Computed values

orthorhombic VNbS₄ (vanadium niobium sulfide) (Cmmm) / LDA / DOS within ~0.2 eV of EF 0.734 states/eV per atom / spin polarisation near the Fermi level 9.22 % / highest spin magnetic moment among all atomic sites 0.181 μB
rock-salt tantalum nitride / MS2 (remark: doubtful) / average vF 9.784 10⁵ m/s
monoclinic Ga₃Al₃As₅Sb (Cm), -1% (001) biaxial strain / r²SCAN / directionally averaged hole effective mass (harmonic mean) 0.201 m_e / E_strained − E_unstrained 2.528 meV atom⁻¹ / half-trace of the in-plane stress tensor (compression negative) -1.672 GPa
TlMnF3 (Pm-3m), +0.75% uniaxial strain along [001] / LDA (remark: doubtful) / directionally averaged hole effective mass (harmonic mean) 3.181 m_e